Calculated properties

## the first transition state in the aqueous cleavage of the Si-O bond of Si(OSiH3)3-OH (a cluster model of SiO2) by HF2⁻ with NH4⁺, 3 further explicit waters, etchant at 1 mol/L, its parts already together, associative path; at this point: Si-F forms
ωB97M-V/SMD//B3LYP-D4 results
Si-O WBO (bond to leaving group): 0.73
IAO charge on the central Si atom: 1.90 e
leaving O atom charge (IAO): -0.87 e
Wiberg bond order (WBO) of the forming silicon–fluorine bond: 0.19

## first transition state in the aqueous cleavage of the Si-O bond of Si(OH)3-OPO(OH)2 (a cluster model of phosphosilicate glass) by water (helped by H3PO4), 3 further explicit waters, etchant at 1 mol/L, associative path; at this point: Si-O forms
ωB97M-V/SMD//B3LYP-D4 results
Si-O WBO (bond to leaving group): 0.61
IAO charge on the central Si atom: 1.91 e
leaving O atom charge (IAO): -0.97 e
Wiberg bond order (WBO) of the forming silicon–oxygen bond: 0.24

## the first transition state in the aqueous cleavage of the Si-O bond of SiF3-OAs(OH)2 (a cluster model of arsenic-doped oxide) by OH⁻, 3 further explicit waters, etchant at 1 mol/L, associative path; at this point: Si-O forms and H transfer
ωB97M-V/SMD//B3LYP-D4 results
Si-O WBO (bond to leaving group): 0.88
IAO charge on the central Si atom: 2.05 e
leaving O atom charge (IAO): -1.00 e
Wiberg bond order (WBO) of the forming silicon–oxygen bond: 0.13

## third transition state in the aqueous cleavage of the Si-O bond of Si(OH)2F-OSi(OH)3 (a cluster model of SiO2) by water (helped by F⁻), 3 further explicit waters, etchant at 1 mol/L, associative path; at this point: Si-O breaks and H transfer
ωB97M-V/SMD//B3LYP-D4 results
Si-O WBO (bond to leaving group): 0.20
IAO charge on the central Si atom: 1.96 e
leaving O atom charge (IAO): -0.90 e

## SiF3-OSiH3(aq), reactant state, dash marks the bond to be attacked
ωB97M-V/SMD//B3LYP-D4 results
Si-O WBO (bond to leaving group): 0.81
IAO charge on the central Si atom: 2.16 e
leaving O atom charge (IAO): -1.02 e
HOMO level: -11.712 eV
E(LUMO) (may correspond to a diffuse state): 0.612 eV

## the first intermediate in the aqueous cleavage of the Si-O bond of Si(OSiH3)F2-OSiH3 (a cluster model of SiO2) by HF with HCl, 3 further explicit waters, etchant at 1 mol/L, its parts already together, associative path; at this point: adduct
ωB97M-V/SMD//B3LYP-D4 results
Si-O WBO (bond to leaving group): 0.64
IAO charge on the central Si atom: 2.00 e
leaving O atom charge (IAO): -0.99 e

## first transition state in the aqueous cleavage of the Si-O bond of Si(CH3)3-OSiH3 (a cluster model of a low-k organosilicate) by NH2OH (by its O), 3 further explicit waters, etchant at 1 mol/L, associative path; at this point: Si-O forms
ωB97M-V/SMD//B3LYP-D4 results
Si-O WBO (bond to leaving group): 0.55
IAO charge on the central Si atom: 1.51 e
leaving O atom charge (IAO): -0.99 e
Wiberg bond order (WBO) of the forming silicon–oxygen bond: 0.18

## first transition state in the aqueous cleavage of the Si-O bond of Si(OH)2-O in the ring Si(OH)2O(Si(OH)2O)2 (a cluster model of strained SiO2) by water (helped by H3PO4), 3 further explicit waters, etchant at 1 mol/L, associative path; at this point: Si-O forms
ωB97M-V/SMD//B3LYP-D4 results
Si-O WBO (bond to leaving group): 0.64
IAO charge on the central Si atom: 1.91 e
leaving O atom charge (IAO): -1.03 e
Wiberg bond order (WBO) of the forming silicon–oxygen bond: 0.21

## the third intermediate in the aqueous cleavage of the Si-O bond of SiF3-OSi(OH)2F (a cluster model of SiO2) by HF2⁻, 3 further explicit waters, etchant at 1 mol/L, associative path; at this point: adduct
ωB97M-V/SMD//B3LYP-D4 results
Si-O WBO (bond to leaving group): 0.36
IAO charge on the central Si atom: 2.01 e
leaving O atom charge (IAO): -0.87 e

## third transition state in the aqueous cleavage of the Si-O bond of Si(OH)3-OAl(OH)2(H2O) (a cluster model of a silicate of Al) by water (helped by H3PO4), 3 further explicit waters, etchant at 1 mol/L, associative path; at this point: H transfer
ωB97M-V/SMD//B3LYP-D4 results
Si-O WBO (bond to leaving group): 0.40
IAO charge on the central Si atom: 1.89 e
leaving O atom charge (IAO): -0.86 e

## first transition state in the aqueous cleavage of the Si-O bond of Si(OSiH3)(OH)2-OSiH3 (a cluster model of SiO2) by HF with HCl, 3 further explicit waters, etchant at 1 mol/L, its parts already together, associative path; at this point: Si-F forms and 3 H transfers
ωB97M-V/SMD//B3LYP-D4 results
Si-O WBO (bond to leaving group): 0.75
IAO charge on the central Si atom: 1.93 e
leaving O atom charge (IAO): -1.01 e
Wiberg bond order (WBO) of the forming silicon–fluorine bond: 0.17

## the first transition state in the aqueous cleavage of the Si-O bond of Si(NH2)(OH)2-OSiH3 (a cluster model of silicon oxynitride) by HF2⁻, 3 further explicit waters, etchant at 1 mol/L, associative path; at this point: Si-F forms
ωB97M-V/SMD//B3LYP-D4 results
Si-O WBO (bond to leaving group): 0.69
IAO charge on the central Si atom: 1.91 e
leaving O atom charge (IAO): -1.02 e
Wiberg bond order (WBO) of the forming silicon–fluorine bond: 0.18

## intermediate state in Si-O bond cleavage by OH⁻(aq) in SiO2 represented by the cluster SiF3-OSiF3, 3 further explicit waters, etchant at 1 mol/L, associative path; at this point: adduct
ωB97M-V/SMD//B3LYP-D4 results
Si-O WBO (bond to leaving group): 0.59
IAO charge on the central Si atom: 2.01 e
leaving O atom charge (IAO): -1.03 e

## transition state in the aqueous cleavage of the Si-O bond of Si(OSiH3)2(CH3)-OSiH3 (a cluster model of a low-k organosilicate) by two HF, 3 further explicit waters, etchant at 1 mol/L, its parts already together, direct path with no adduct; at this point: Si-F forms, Si-O breaks and 5 H transfers
ωB97M-V/SMD//B3LYP-D4 results
Si-O WBO (bond to leaving group): 0.49
IAO charge on the central Si atom: 1.78 e
leaving O atom charge (IAO): -0.99 e
Wiberg bond order (WBO) of the forming silicon–fluorine bond: 0.39

## third transition state in the aqueous cleavage of the Si-O bond of Si(OSiH3)(OH)2-OSiH3 (a cluster model of SiO2) by HF with H3PO4, 3 further explicit waters, etchant at 1 mol/L, its parts already together, associative path; at this point: Si-O breaks
ωB97M-V/SMD//B3LYP-D4 results
Si-O WBO (bond to leaving group): 0.21
IAO charge on the central Si atom: 1.94 e
leaving O atom charge (IAO): -0.86 e

## the first transition state in the aqueous cleavage of the Si-O bond of Si(NH2)3-OSiH3 (a cluster model of silicon oxynitride) by HF, 3 further explicit waters, etchant at 1 mol/L, associative path; at this point: Si-O forms and H transfer
ωB97M-V/SMD//B3LYP-D4 results
Si-O WBO (bond to leaving group): 0.65
IAO charge on the central Si atom: 1.78 e
leaving O atom charge (IAO): -1.02 e
Wiberg bond order (WBO) of the forming silicon–oxygen bond: 0.24

## Si(NH2)3-OSiH3(aq), reactant state, dash marks the bond to be attacked
ωB97M-V/SMD//B3LYP-D4 results
Si-O WBO (bond to leaving group): 0.67
IAO charge on the central Si atom: 1.79 e
leaving O atom charge (IAO): -1.03 e
HOMO level: -9.337 eV
E(LUMO) (may correspond to a diffuse state): 0.830 eV

## third intermediate in the aqueous cleavage of the Si-O bond of SiF3-OAs(OH)2 (a cluster model of arsenic-doped oxide) by HF with H3O⁺, 3 further explicit waters, etchant at 1 mol/L, its parts already together, associative path; at this point: adduct
ωB97M-V/SMD//B3LYP-D4 results
Si-O WBO (bond to leaving group): 0.43
IAO charge on the central Si atom: 2.00 e
leaving O atom charge (IAO): -0.76 e

## third intermediate in the aqueous cleavage of the Si-O bond of Si(CH3)(OH)2-OH (a cluster model of a low-k organosilicate) by HF, 3 further explicit waters, etchant at 1 mol/L, associative path; at this point: adduct
ωB97M-V/SMD//B3LYP-D4 results
Si-O WBO (bond to leaving group): 0.32
IAO charge on the central Si atom: 1.84 e
leaving O atom charge (IAO): -0.73 e
WBI(Si–F, new bond): 0.52

## first transition state in the aqueous cleavage of the Si-O bond of Si(OH)2-O in the ring Si(OH)2O(Si(OH)2O)3 (a cluster model of SiO2) by HF, 3 further explicit waters, etchant at 1 mol/L, associative path; at this point: Si-F forms and H transfer
ωB97M-V/SMD//B3LYP-D4 results
Si-O WBO (bond to leaving group): 0.70
IAO charge on the central Si atom: 1.93 e
leaving O atom charge (IAO): -1.02 e
Wiberg bond order (WBO) of the forming silicon–fluorine bond: 0.22

## first transition state in the aqueous cleavage of the Si-O bond of Si(OH)3-OGe(OH)3 (a cluster model of SiGe's oxide) by acid hydrolysis with H3O⁺, 3 further explicit waters, etchant at 1 mol/L, associative path; at this point: Si-O forms and H transfer
ωB97M-V/SMD//B3LYP-D4 results
Si-O WBO (bond to leaving group): 0.49
IAO charge on the central Si atom: 1.89 e
leaving O atom charge (IAO): -0.85 e
Wiberg bond order (WBO) of the forming silicon–oxygen bond: 0.32

## first intermediate in the aqueous cleavage of the Si-O bond of SiF3-OSiF3 (a cluster model of SiO2) by HF with H3O⁺, 3 further explicit waters, etchant at 1 mol/L, its parts already together, associative path; at this point: adduct
ωB97M-V/SMD//B3LYP-D4 results
Si-O WBO (bond to leaving group): 0.63
IAO charge on the central Si atom: 2.07 e
leaving O atom charge (IAO): -1.03 e

## the fourth transition state in the aqueous cleavage of the Si-O bond of Si(OH)F2-OSiH3 (a cluster model of SiO2) by water (helped by acetic acid), 3 further explicit waters, etchant at 1 mol/L, associative path; at this point: Si-O breaks
ωB97M-V/SMD//B3LYP-D4 results
Si-O WBO (bond to leaving group): 0.23
IAO charge on the central Si atom: 1.99 e
leaving O atom charge (IAO): -0.86 e

## intermediate in the aqueous cleavage of the Si-O bond of Si(OH)3-OGe(OH)3 (a cluster model of SiGe's oxide) by F⁻, 3 further explicit waters, etchant at 1 mol/L, associative path; at this point: adduct
ωB97M-V/SMD//B3LYP-D4 results
Si-O WBO (bond to leaving group): 0.52
IAO charge on the central Si atom: 1.90 e
leaving O atom charge (IAO): -0.97 e
WBI(Si–F, new bond): 0.48

## second transition state in the aqueous cleavage of the Si-O bond of Si(OH)3-OSiH3 (a cluster model of SiO2) by acid hydrolysis with H3O⁺, 2 further explicit waters, etchant at 1 mol/L, associative path; at this point: Si-O breaks and H transfer
ωB97M-V/SMD//B3LYP-D4 results
Si-O WBO (bond to leaving group): 0.28
IAO charge on the central Si atom: 1.91 e
leaving O atom charge (IAO): -0.82 e

## first transition state in the aqueous cleavage of the Si-O bond of Si(OSiH3)2F-OSiH3 (a cluster model of SiO2) by water (helped by NH4⁺), 3 further explicit waters, etchant at 1 mol/L, associative path; at this point: Si-O forms
ωB97M-V/SMD//B3LYP-D4 results
Si-O WBO (bond to leaving group): 0.70
IAO charge on the central Si atom: 1.95 e
leaving O atom charge (IAO): -1.01 e
Wiberg bond order (WBO) of the forming silicon–oxygen bond: 0.21

## third transition state in the aqueous cleavage of the Si-O bond of Si(OH)2F-OSiH3 (a cluster model of SiO2) by two HF, 3 further explicit waters, etchant at 1 mol/L, its parts already together, associative path; at this point: Si-O breaks and H transfer
ωB97M-V/SMD//B3LYP-D4 results
Si-O WBO (bond to leaving group): 0.22
IAO charge on the central Si atom: 2.01 e
leaving O atom charge (IAO): -0.90 e

## third transition state in the aqueous cleavage of the Si-O bond of Si(OH)3-OTi(OH)3 (a cluster model of a silicate of Ti) by HF with H3O⁺, 3 further explicit waters, etchant at 1 mol/L, its parts already together, associative path; at this point: H transfer
ωB97M-V/SMD//B3LYP-D4 results
Si-O WBO (bond to leaving group): 0.48
IAO charge on the central Si atom: 1.93 e
leaving O atom charge (IAO): -0.83 e

## the sixth transition state in the aqueous cleavage of the Si-O bond of Si(NH2)2(OH)-OSiH3 (a cluster model of silicon oxynitride) by water (helped by H3PO4), 3 further explicit waters, etchant at 1 mol/L, associative path; at this point: Si-O forms
ωB97M-V/SMD//B3LYP-D4 results
Si-O WBO (bond to leaving group): 0.67
IAO charge on the central Si atom: 1.82 e
leaving O atom charge (IAO): -1.03 e
Wiberg bond order (WBO) of the forming silicon–oxygen bond: 0.10

## first transition state for Si–O bond cleavage in Si(OSiH3)F2-OSiH3 (SiO2 cluster model) by HF in water, no further explicit waters, etchant at 1 mol/L, associative path; at this point: Si-F forms and H transfer
ωB97M-V/SMD//B3LYP-D4 results
Si-O WBO (bond to leaving group): 0.57
IAO charge on the central Si atom: 2.05 e
leaving O atom charge (IAO): -0.88 e
Wiberg bond order (WBO) of the forming silicon–fluorine bond: 0.26

## third intermediate in the aqueous cleavage of the Si-O bond of Si(CH(CH3)2)(OH)2-OSiH3 (a cluster model of a low-k film or a silane's monolayer) by HF with H3O⁺, 3 further explicit waters, etchant at 1 mol/L, its parts already together, associative path; at this point: adduct
ωB97M-V/SMD//B3LYP-D4 results
Si-O WBO (bond to leaving group): 0.28
IAO charge on the central Si atom: 1.82 e
leaving O atom charge (IAO): -0.84 e
WBI(Si–F, new bond): 0.55

## intermediate in the aqueous cleavage of the Si-O bond of Si(OH)2F-OSiH3 (a cluster model of SiO2) by OH⁻ with N(CH3)4⁺, 3 further explicit waters, etchant at 1 mol/L, its parts already together, associative path; at this point: adduct
ωB97M-V/SMD//B3LYP-D4 results
Si-O WBO (bond to leaving group): 0.54
IAO charge on the central Si atom: 1.90 e
leaving O atom charge (IAO): -1.02 e